Calculated properties

| Crystal | Symmetry | System | Method | Remark | Surface energy per unit area [J m⁻²] |
|---|---|---|---|---|---|
| TaTi$_{2}$Zr$_{3}$N$_{6}$(010) | No. 12 | slab thickness = 9.4 Å | HISS | doubtful: it includes the strain energy of another functional's geometry | 2.58 |